Calculated properties

At the DFT (PBEsol) level, the (100) surface of orthorhombic MgGeN2 in Pna21 (13.7 Å film) shows an electron affinity of 3.46 eV.

At the DFT-LDA level, a (100)-oriented surface of rutile GeO2 (6.6 Å film) shows an electron affinity of 6.36 eV.

According to HSE06 hybrid DFT, the (100) surface of Pb2SnSeTe2 in Imm2 (6.7 Å film) (remark: doubtful: the step to a band edge, which was taken from another method's bands, may not hold here) has an electron affinity of 4.19 eV.

At the r²SCAN+D3(BJ) level, a (10-10)-oriented surface of In6SbAs2P3 in P31m (19.5 Å film) shows an electron affinity of 4.10 eV.

At the DFT (PBEsol) level, a (110)-oriented surface of ordered Mg0.5Cd0.25Zn0.25O in P4mm (11.0 Å film) shows an electron affinity of 3.63 eV.

According to DFT (PBEsol), a (001)-oriented surface of CaSrSi in Pnma (13.5 Å film) has an electron affinity of 2.23 eV.

According to HSE06 hybrid DFT, a (110)-oriented surface of ordered Na0.5Li0.5Cl in P4/mmm (10.7 Å film) has an electron affinity of 1.13 eV.

At the DFT-LDA level, a freestanding sheet of β-ZrNCl (3 layers) shows an electron affinity of 5.05 eV.

According to HSE06@PBE, a (010)-oriented surface of ordered Hf0.5Zr0.5O2 in P21/m (7.2 Å film) has an electron affinity of 1.64 eV.

At the DFT (PBE) level, a (001) film of CaBr2 (about 11 Å thick, with Sn for the outermost Ca) shows an electron affinity of 3.28 eV.

According to r²SCAN+rVV10, a freestanding sheet of 1T-HfS2 in P-3m1 (2 layers) has an electron affinity of 5.19 eV.

At the HSE06 hybrid DFT level, the (001) surface of pyrite FeS2 in Pa-3 (10.6 Å film) (remark: doubtful) shows an electron affinity of 4.00 eV.

According to DFT (PBE), a (001)-oriented surface of ordered Sn0.25Si0.25Ge0.5 in C2/m (7.1 Å film, hydrogen-capped) has an electron affinity of 3.75 eV.

At the HSE06+D3(BJ) level, a (11-20)-oriented surface of CuPt-ordered In0.5Ga0.5Sb (6.7 Å film) shows an electron affinity of 4.41 eV.

According to SCAN, a (100)-oriented surface of CdSb-type ZnAs (8.6 Å film) has an electron affinity of 4.27 eV.

According to PBE+D3, a sheet of CdI2 in R-3m (1 layer) has an electron affinity of 3.79 eV.